MoSeTe (No. 187), under uniaxial strain of +2.25% in the [1-100] direction / PBE+D3(BJ) / lattice constant a: 3.432 Å / length of lattice vector c: 13.13 Å / density: 7.606 g/cm³ / average nearest-neighbor distance: 2.621 Å / distance from selenium to the closest atom in its first coordination shell: 2.549 Å / longest center-to-vertex distance in the Se coordination polyhedron: 2.568 Å
Be2CdHgS4 (No. 156), under uniaxial strain of +1.5% in the [0001] direction / PBEsol / lattice constant a: 3.711 Å / length of lattice vector c: 12.94 Å / density: 4.942 g/cm³ / average nearest-neighbor distance: 2.240 Å / distance from cadmium to the closest atom in its first coordination shell: 2.470 Å / longest center-to-vertex distance in the Cd coordination polyhedron: 2.494 Å
PdRuNi2Ge2Si2 (Pm), at 20 GPa / PBE / lattice constant a: 6.051 Å / length of lattice vector b: 3.009 Å / length of lattice vector c: 11.10 Å / density: 8.652 g/cm³ / average nearest-neighbor distance: 2.319 Å / distance from nickel to the closest atom in its first coordination shell: 2.258 Å
CCrNRu (No. 160), pressurized to 5 GPa / PBE / lattice constant a: 3.012 Å / length of lattice vector c: 14.50 Å / density: 7.830 g/cm³ / average nearest-neighbor distance: 1.985 Å / ⟨d⟩ from the Ru site to its 6 NNs: 2.182 Å
Ge2HfN4 (No. 9), under biaxial strain of +1% in the (100) plane / PBEsol / lattice constant a: 6.406 Å / length of lattice vector b: 10.01 Å / length of lattice vector c: 5.907 Å / density: 7.600 g/cm³ / average nearest-neighbor distance: 1.863 Å / distance from nitrogen to the closest atom in its first coordination shell: 1.791 Å
2H-WSe2 (P63/mmc), -1.2% biaxial strain in the (0001) plane / PBE+D3(BJ) / lattice constant a: 3.240 Å / length of lattice vector c: 12.85 Å / density: 9.719 g/cm³ / average nearest-neighbor distance: 2.527 Å / distance from tungsten to the closest atom in its first coordination shell: 2.527 Å / longest center-to-vertex distance in the W coordination polyhedron: 2.527 Å [experiment: unstrained WSe2 (hexagonal, P63/mmc): a = 3.29, c = 12.95 Å, density 9.2 g/cm³ (298 K)]
Cd2MgO6Zn3 (No. 8), pressurized to 5 GPa / r2SCAN / lattice constant a: 12.25 Å / length of lattice vector b: 3.298 Å / length of lattice vector c: 7.826 Å / density: 5.862 g/cm³ / average nearest-neighbor distance: 1.986 Å / distance from oxygen to the closest atom in its first coordination shell: 1.940 Å
Os (No. 194) / PBEsol / lattice constant a: 2.730 Å / length of lattice vector c: 4.311 Å / density: 22.71 g/cm³ / average nearest-neighbor distance: 2.670 Å / distance from osmium to the closest atom in its first coordination shell: 2.670 Å / longest center-to-vertex distance in the Os coordination polyhedron: 2.730 Å [experiment: a = 2.735, c = 4.318 Å (hcp), density 22.58 g/cm³ (hexagonal, 293 K)]
AsI2RbSr2 (No. 187) / PBEsol / lattice constant a: 4.519 Å / length of lattice vector c: 12.95 Å / density: 4.274 g/cm³ / average nearest-neighbor distance: 3.319 Å
CsGdGeSe4 (No. 19) / PBE+U / lattice constant a: 6.847 Å / length of lattice vector b: 7.172 Å / length of lattice vector c: 18.80 Å
O8SiTiZr2 (No. 119), under biaxial strain of -2% in the (001) plane / PBE / lattice constant a: 6.634 Å / length of lattice vector c: 6.318 Å / density: 4.615 g/cm³ / average nearest-neighbor distance: 1.784 Å / distance from oxygen to the closest atom in its first coordination shell: 1.645 Å / longest center-to-vertex distance in the O coordination polyhedron: 1.795 Å
Fe2Rh3In (P-3m1), +0.5% biaxial strain in the (11-20) plane / PBEsol / lattice constant a: 4.298 Å / length of lattice vector c: 5.349 Å / density: 10.44 g/cm³ / average nearest-neighbor distance: 2.580 Å / distance from rhodium to the closest atom in its first coordination shell: 2.547 Å / longest center-to-vertex distance in the Rh coordination polyhedron: 3.218 Å
CuNiPdSn (No. 216), pressurized to 7.5 GPa / PBEsol / lattice constant a: 6.014 Å / density: 10.61 g/cm³ / average nearest-neighbor distance: 2.604 Å / distance from tin to the closest atom in its first coordination shell: 2.604 Å / longest center-to-vertex distance in the Sn coordination polyhedron: 2.604 Å / volumetric strain: -4.032 %
In2NP (No. 26), under uniaxial strain of +2% in the [100] direction / PBEsol / lattice constant a: 3.906 Å / length of lattice vector b: 6.592 Å / length of lattice vector c: 6.242 Å / density: 5.674 g/cm³ / average nearest-neighbor distance: 2.272 Å / distance from indium to the closest atom in its first coordination shell: 2.173 Å
Cd2SSe (P3m1) / PBE / lattice constant a: 4.292 Å / length of lattice vector c: 28.01 Å / density: 4.992 g/cm³ / average nearest-neighbor distance: 2.604 Å / distance from cadmium to the closest atom in its first coordination shell: 2.572 Å / longest center-to-vertex distance in the Cd coordination polyhedron: 2.690 Å
NbO8Ti3 (No. 25), under biaxial strain of +3% in the (100) plane / r2SCAN / lattice constant a: 3.774 Å / length of lattice vector b: 6.258 Å / length of lattice vector c: 9.215 Å / density: 2.781 g/cm³ / average nearest-neighbor distance: 1.892 Å / distance from oxygen to the closest atom in its first coordination shell: 1.827 Å
AgCuO (Cmme) / PBEsol / lattice constant a: 5.931 Å / density: 7.088 g/cm³ / average nearest-neighbor distance: 1.907 Å / distance from copper to the closest atom in its first coordination shell: 1.810 Å / longest center-to-vertex distance in the Cu coordination polyhedron: 1.810 Å
BN2Sc (No. 156), pressurized to 4 GPa / PBEsol / lattice constant a: 3.007 Å / length of lattice vector c: 4.960 Å / density: 3.581 g/cm³ / average nearest-neighbor distance: 1.677 Å
Al2NP (No. 160), under biaxial strain of -1% in the (0001) plane / PBE+D3(BJ) / lattice constant a: 3.410 Å / length of lattice vector c: 17.45 Å / density: 2.806 g/cm³ / average nearest-neighbor distance: 2.018 Å / distance from aluminum to the closest atom in its first coordination shell: 1.898 Å / longest center-to-vertex distance in the Al coordination polyhedron: 2.035 Å
ordered W0.5Mo0.5S2 (No. 187), pressurized to 6 GPa / PBE+D3(BJ) / lattice constant a: 3.104 Å / length of lattice vector c: 11.51 Å / density: 7.056 g/cm³ / average nearest-neighbor distance: 2.385 Å / distance from tungsten to the closest atom in its first coordination shell: 2.390 Å / longest center-to-vertex distance in the W coordination polyhedron: 2.390 Å
Co2SnTm6 (No. 71) / PBE / lattice constant a: 9.272 Å / length of lattice vector b: 9.501 Å / length of lattice vector c: 9.808 Å
Mg2PdPt (No. 225) / r2SCAN / lattice constant a: 6.284 Å / density: 9.370 g/cm³ / average nearest-neighbor distance: 2.721 Å / distance from platinum to the closest atom in its first coordination shell: 2.721 Å / longest center-to-vertex distance in the Pt coordination polyhedron: 2.721 Å
Mo2S7SeW2 (No. 156), pressurized to 2 GPa / r2SCAN+D3(BJ) / lattice constant a: 3.168 Å / length of lattice vector c: 24.25 Å / density: 6.797 g/cm³ / average nearest-neighbor distance: 2.407 Å / distance from sulfur to the closest atom in its first coordination shell: 2.395 Å / longest center-to-vertex distance in the S coordination polyhedron: 2.402 Å
ordered Ga0.75Al0.25As (No. 156) / PBE / lattice constant a: 4.062 Å / length of lattice vector c: 13.37 Å / density: 4.658 g/cm³ / average nearest-neighbor distance: 2.491 Å / distance from aluminum to the closest atom in its first coordination shell: 2.483 Å / longest center-to-vertex distance in the Al coordination polyhedron: 2.494 Å